Computed values

Ta2Co2GeSi (I-42d), (101) surface, no spin
functional: DFT (r2SCAN)
remark: may be polar
surface formation energy: 3.0 J/m²